Simulation summary

Calculations on an O atom (bonded to 3 In; 2.81 Å from the defect) at interstitial H (charge -1; as H on metal; nearest metals In at 1.8 Å, In at 1.9 Å, In at 3.2 Å, In at 3.3 Å and In at 3.4 Å) in amorphous In2O3 with HSE06 on r²SCAN geometries (remark: such values missed their lab check; a learned potential made the glass; usually not the lowest form at this charge; includes a lasting rearrangement of the glass) yield a ¹⁷O quadrupole coupling constant (C_Q) of 4.78 MHz. With HSE06 on r²SCAN geometries, we obtain for an O atom (bonded to 2 Ga and 1 Zn; 3.01 Å from the defect) at an O vacancy (charge 0; the missing O was bonded to 2 Ga and 1 Zn; nearest metals Ga at 1.6 Å, Ga at 1.6 Å, Zn at 2.0 Å, Zn at 3.8 Å and In at 3.8 Å) in amorphous InGaZnO4 (remark: such values missed their lab check; a learned potential made the glass) a ¹⁷O quadrupole coupling constant (C_Q) of 4.23 MHz. With LAK on r²SCAN geometries, we obtain for an O atom (bonded to 1 In and 2 Ga at 1.89 to 2.06 Å) in amorphous In-Ga-Zn oxide (In:Ga:Zn = 4:1:1) (defect-free, quenched sample 2) (remark: such values missed their lab check; a learned potential made the glass; the sign means little, as η is near 1) a ¹⁷O quadrupole coupling constant (C_Q) of -4.34 MHz. Calculations on an O atom (bonded to 3 In at 2.06 to 2.18 Å) (the lower in coupling of 2 such) in amorphous In-Zn oxide (In:Zn = 5:1) (defect-free, quenched sample 2) with LAK on r²SCAN geometries (remark: such values missed their lab check; a learned potential made the glass) yield a ¹⁷O quadrupole coupling constant (C_Q) of 3.38 MHz. With HSE06 on r²SCAN geometries, we obtain for an O atom (bonded to 1 In, 1 Ga and 1 Zn; 3.70 Å from the defect) at an O vacancy holding one H (charge +1; as H on metal; the missing O was bonded to 3 In; nearest metals In at 2.1 Å, In at 2.2 Å, In at 2.6 Å, Zn at 3.3 Å and Zn at 3.5 Å) in amorphous 3:1:2 indium-gallium-zinc oxide (remark: such values missed their lab check; a learned potential made the glass) a ¹⁷O quadrupole coupling constant (C_Q) of 3.95 MHz. Calculations on an O atom (bonded to 2 Ga and 2 Zn; 3.54 Å from the defect) at interstitial H (charge +1; as a hydroxyl; nearest metals Zn at 2.5 Å, Zn at 2.5 Å, Zn at 2.5 Å, In at 2.6 Å and Zn at 3.1 Å) in amorphous 1:3:6 indium-gallium-zinc oxide with LAK on r²SCAN geometries (remark: such values missed their lab check; a learned potential made the glass) yield a ¹⁷O quadrupole coupling constant (C_Q) of -2.53 MHz. With LAK on r²SCAN geometries, we obtain for an O atom (bonded to 1 In, 1 Ga and 1 Zn; 2.90 Å from the defect) at an O vacancy holding one H (charge +1; as H on metal; the missing O was bonded to 1 In and 2 Ga; nearest metals In at 1.9 Å, Ga at 2.4 Å, Ga at 2.7 Å, Zn at 3.2 Å and Zn at 3.3 Å) in amorphous 2:1:1 indium-gallium-zinc oxide (remark: such values missed their lab check; a learned potential made the glass) a ¹⁷O quadrupole coupling constant (C_Q) of 4.28 MHz. Calculations on an O atom (bonded to 3 Ga; 2.40 Å from the defect) at interstitial H (charge -1; as a hydroxyl; nearest metals Ga at 2.4 Å, Ga at 2.4 Å, Ga at 2.5 Å, Ga at 2.8 Å and Ga at 3.2 Å) in amorphous Ga2O3 with HSE06 on r²SCAN geometries (remark: such values missed their lab check; a learned potential made the glass; metals trap two of the electrons, and in HSE06 such forms are almost never as stable as charge +1; includes a lasting rearrangement of the glass) yield a ¹⁷O quadrupole coupling constant (C_Q) of 5.00 MHz. With DFT (r2SCAN), we obtain for an O atom (bonded to 2 In and 1 Zn; 3.93 Å from the defect) at interstitial H (charge -1; as a hydroxyl; nearest metals Zn at 2.4 Å, In at 2.5 Å, Zn at 2.7 Å, Zn at 2.7 Å and In at 2.9 Å) in amorphous 2:1:2 indium-gallium-zinc oxide (remark: such values missed their lab check; a learned potential made the glass; metals trap two of the electrons, and in HSE06 such forms are almost never as stable as charge +1; includes a lasting rearrangement of the glass) a ¹⁷O quadrupole coupling constant (C_Q) of 6.31 MHz and an EFG asymmetry parameter η of 0.43. Calculations on an O atom (bonded to 3 In and 1 Ga; 3.09 Å from the defect) at an O vacancy (charge 0; the missing O was bonded to 2 In and 2 Zn; nearest metals In at 1.7 Å, Zn at 2.1 Å, In at 2.2 Å, Zn at 2.6 Å and Ga at 3.2 Å) in amorphous 3:1:1 indium-gallium-zinc oxide with DFT (r2SCAN) (remark: such values missed their lab check; a learned potential made the glass) yield a ¹⁷O quadrupole coupling constant (C_Q) of 2.09 MHz and an EFG asymmetry parameter η of 0.50. Calculations on an O atom (bonded to 2 In and 2 Zn at 1.96 to 2.26 Å) in a-InZnO (In:Zn = 1:1) (defect-free, quenched sample 1) with LAK on r²SCAN geometries (remark: such values missed their lab check; a learned potential made the glass; the sign means little, as η is near 1) yield a ¹⁷O quadrupole coupling constant (C_Q) of -0.87 MHz. Calculations on an O atom (bonded to 2 In and 2 Zn; 3.33 Å from the defect) at an O vacancy (charge 0; the missing O was bonded to 2 In and 2 Zn; nearest metals In at 1.7 Å, In at 2.2 Å, Zn at 2.2 Å, Zn at 2.6 Å and In at 3.4 Å) in amorphous 4:2:3 indium-gallium-zinc oxide with LAK on r²SCAN geometries (remark: such values missed their lab check; a learned potential made the glass; the sign means little, as η is near 1) yield a ¹⁷O quadrupole coupling constant (C_Q) of -0.66 MHz. Calculations on an O atom (bonded to 1 In, 1 Ga and 1 Zn; 3.45 Å from the defect) at interstitial H (charge +1; as a hydroxyl; nearest metals Zn at 2.3 Å, Zn at 2.5 Å, Ga at 2.5 Å, In at 2.9 Å and Ga at 3.0 Å) in amorphous 1:1:2 indium-gallium-zinc oxide with DFT (r2SCAN) (remark: such values missed their lab check; a learned potential made the glass) yield a ¹⁷O quadrupole coupling constant (C_Q) of 4.85 MHz and an EFG asymmetry parameter η of 0.63. With HSE06 on r²SCAN geometries, we obtain for an O atom (bonded to 2 In and 1 Zn; 3.61 Å from the defect) at interstitial H (charge -1; as H on metal; nearest metals In at 1.8 Å, Ga at 2.2 Å, Ga at 2.7 Å, Zn at 3.1 Å and In at 3.1 Å) in amorphous In-Ga-Zn oxide (In:Ga:Zn = 1:2:1) (remark: such values missed their lab check; a learned potential made the glass; usually not the lowest form at this charge) a ¹⁷O quadrupole coupling constant (C_Q) of 5.91 MHz. Calculations on an O atom (bonded to 4 Zn; 2.91 Å from the defect) at interstitial H (charge +1; as a hydroxyl; nearest metals Zn at 2.3 Å, Zn at 2.3 Å, Zn at 2.5 Å, Zn at 2.5 Å and In at 2.6 Å) in a-InZnO (In:Zn = 1:3) with HSE06 on r²SCAN geometries (remark: such values missed their lab check; a learned potential made the glass) yield a ¹⁷O quadrupole coupling constant (C_Q) of 5.62 MHz. With LAK on r²SCAN geometries, we obtain for an O atom (bonded to 1 In and 3 Ga; 2.71 Å from the defect) at interstitial H (charge -1; as H on metal; nearest metals Ga at 1.6 Å, Ga at 2.5 Å, Ga at 2.5 Å, In at 2.9 Å and Ga at 3.2 Å) in a-InGaO (In:Ga = 1:1) (remark: such values missed their lab check; a learned potential made the glass; usually not the lowest form at this charge; the sign means little, as η is near 1) a ¹⁷O quadrupole coupling constant (C_Q) of 2.64 MHz.